Simulation summary

1. SnTiZr2Pb4O12 in I4mm: PBEsol (remark: doubtful: the cell and its end members may not have kept one structure) Pb2ZrTiO6–Pb2ZrSnO6 mixing energy (P4mm endmembers as reference) 0.209 meV atom⁻¹